HCOOH* → COOH* + H* on Ru(0001) already carrying 5.9 × 10¹⁴ CO/cm², A = 1.02 nm² | r2SCAN+rVV10//rev-vdW-DF2 (remark: the same calculation in rev-vdW-DF2 missed its lab check on clean surfaces' barriers; the barrier may be too high, as the path starts above the reactants' lowest state) | activation energy (Ea) relative to the adsorbed reactant state: 0.35 eV | transition-state energy relative to the separately adsorbed products: 1.02 eV | transition-state destabilisation relative to the clean surface, both energies referenced to the gas (positive = less stable): 0.12 eV
RhH(CO)₄* → Rh(CO)₄* + H* on Rh(111) precovered with 9.9 H/nm², A = 1.01 nm² | r2SCAN+rVV10//rev-vdW-DF2 (remark: the same calculation in rev-vdW-DF2 missed its lab check on clean surfaces' barriers; an adsorbed state may be short-lived; it may split as it lands; the slab's lower magnetic state isn't used) | activation energy (Ea) relative to the adsorbed reactant state: 0.02 eV